Simulation summary

SCAN predicts that WC-type NbN (remark: doubtful: it includes the strain energy of another functional's geometry) has an E − E<sub>rocksalt</sub> of -241.5 meV/atom.

rev-vdW-DF2 predicts that PbSe (space group Cmcm) has an E − E<sub>rocksalt</sub> of 44.66 meV/atom.

r²SCAN+D3(BJ) predicts that AsTe (space group P63/mmc) (started as NiAs type) (remark: doubtful) has an E − E<sub>rocksalt</sub> of 114.9 meV/atom.

WC gives GeTe (space group No. 216) (remark: doubtful: it includes the strain energy of another functional's geometry) an E − E<sub>rocksalt</sub> of 342.2 meV/atom.